DFT results

diffusion of hydrogen along the Σ3 (111)[1-10] symmetrical tilt grain boundary in face-centered cubic aluminum by RPBE (remark: the same calculation in r2SCAN missed its lab check) → segregation energy relative to the most stable site in bulk Al (negative = favourable) -0.04 eV